Crystal, Space group, Case, Method, Work function [eV]
Mg3Zn2O5(100) surface, "C2/m, monoclinic", 4.3 Å thick layer, r2SCAN, 5.26